DFT results

According to r²SCAN+rVV10, the (110) surface plane of K2PdSnS4 (space group I4/mcm) (remark: may be polar) has a surface energy per unit area of 0.98 J/m².
According to r²SCAN, the (10-11) surface plane of Hf3Nb4N8 (space group P63/mmc) has a surface energy per unit area of 2.44 J/m².
According to r²SCAN, the (20-25) surface of Pd4Sb (space group R-3m) has a surface energy per unit area of 1.15 J/m².
At the r²SCAN+rVV10 level, the (0001) surface plane of Hf9C8O2 (space group R-3m) shows a surface energy per unit area of 0.48 J/m².
According to r²SCAN, the (011) surface plane of BaMgO2 (space group Cmcm) has a surface energy per unit area of 0.91 J/m².
At the r²SCAN level, the (001) surface plane of ordered YGe0.5Si0.5 (space group P21/m) shows a surface energy per unit area of 1.06 J/m².
At the r²SCAN level, the (10-11) surface plane of Y4Cu33 (space group P-3m1) shows a surface energy per unit area of 1.54 J/m².
At the LDA level, the (10-11) surface plane of Sc2HfCO2 (space group P63/mmc) shows a surface energy per unit area of 1.96 J/m².